Fm-3m ZrN(100) on I4/mcm CuAl2(110) / r²SCAN+rVV10 / work of separation: 1.73 J/m² / minimum interfacial distance: 1.98 angstrom / ΔΦ (ZrN relative to CuAl₂): -2.21 eV
tetragonal Hf₅Te₄(110) with an α-Al(111) overlayer / r²SCAN+rVV10 / work of separation: 1.18 J/m² / minimum interfacial distance: 2.84 angstrom / ΔΦ (Al relative to Hf₅Te₄): 0.573 eV
P63/mmc Co(10-11) on Pm-3m ScPt(111) / r²SCAN+rVV10 / work of separation: 3.33 J/m² / minimum interfacial distance: 2.48 angstrom / ΔΦ (Co relative to ScPt): 0.555 eV
cubic Co₂MnSi(111) with a bcc Cs(110) overlayer, lattice match 2 / r²SCAN+rVV10 / work of separation: 1.10 J/m² / minimum interfacial distance: 3.39 angstrom / ΔΦ (Cs relative to Co₂MnSi): -3.04 eV
B1 KF(100) with a B2 PrCd(100) overlayer / r²SCAN+rVV10 (remark: this method failed a lab check: work of separation) / work of separation: 0.703 J/m²
Fm-3m NaI(100) on P4/nmm Ba2OTe(001) / r²SCAN+rVV10 / work of separation: 0.235 J/m² / minimum interfacial distance: 3.19 angstrom / dipole potential step across the interface: 0.0188 eV
monoclinic Ga₂O₃(100) with a face-centered cubic Ag(110) overlayer / r²SCAN+rVV10 (remark: this method failed a lab check: work of separation) / work of separation: 0.799 J/m²
tetragonal CdZnTe₂(100) [zincblende (110)] with a hexagonal CdS(101̄0) overlayer / r²SCAN+rVV10 / work of separation: 0.310 J/m² / minimum interfacial distance: 2.66 angstrom / dipole potential step across the interface: 0.340 eV
cubic CaS(100) with a cubic ScPt₃(100) overlayer, lattice match 2 / r²SCAN+rVV10 (remark: this method failed a lab check: work of separation) / work of separation: 1.35 J/m²
β-Li₃Sb(110) with a hexagonal La(0001) overlayer / r²SCAN+rVV10 (remark: this method failed a lab check: work of separation) / work of separation: 1.38 J/m²
orthorhombic MoO₃(100) with a tetragonal SrMoO₄(001) overlayer / r²SCAN+rVV10 / work of separation: 0.510 J/m² / minimum interfacial distance: 2.76 angstrom / dipole potential step across the interface: 0.417 eV
tetragonal Hf₅Te₄(110) with a hexagonal Hf(101̄0) overlayer, lattice match 2 / r²SCAN+rVV10 / work of separation: 2.01 J/m² / minimum interfacial distance: 2.77 angstrom / ΔΦ (Hf relative to Hf₅Te₄): 0.454 eV
F-43m GaP(110) on Pmc21 ScAlN2(110) [wurtzite (10-10)] / r²SCAN+rVV10 / work of separation: 1.17 J/m² / minimum interfacial distance: 1.74 angstrom / dipole potential step across the interface: 2.10 eV
P42/mnm IrO2(100) on Fm-3m ThN(111), fit 3 / r²SCAN+rVV10 / work of separation: 7.47 J/m² / minimum interfacial distance: 2.15 angstrom / ΔΦ (IrO₂ relative to ThN): 2.47 eV
P-6m2 WC(10-10) on Pm-3m ScPd3(100) / r²SCAN+rVV10 / work of separation: 4.45 J/m² / minimum interfacial distance: 2.19 angstrom / ΔΦ (WC relative to ScPd₃): 1.45 eV
cubic antiperovskite Sr₃BiN(110) with a cubic RbI(110) overlayer, lattice match 2 / r²SCAN+rVV10 / work of separation: 0.553 J/m² / minimum interfacial distance: 3.53 angstrom / dipole potential step across the interface: -0.459 eV